First-principles data

Q: What does r2SCAN+rVV10 give for Tl2InGaTe4 in P4/nbm?
A: The phononic thermal conductivity κ_ph parallel to the crystallographic a axis at 300 K from the BTE at the r2SCAN level is 0.25 W m⁻¹ K⁻¹, the b-axis lattice thermal conductivity at 300 K from the Boltzmann transport equation with r2SCAN is 0.25 W m⁻¹ K⁻¹, the phonon thermal conductivity along the c axis at 300 K from r2SCAN Boltzmann transport calculations is 0.77 W m⁻¹ K⁻¹, the phonon mean free path at 50% cumulative lattice thermal conductivity at 300 K (BTE, r2SCAN) is 3.4 nm, the mean κ_lat at 300 K with no phonon–isotope scattering (r2SCAN phonon BTE) is 0.43 W m⁻¹ K⁻¹ and the Γ_4ph/Γ_total of heat-carrying phonons at 300 K (r2SCAN, BTE) is 29.5 %.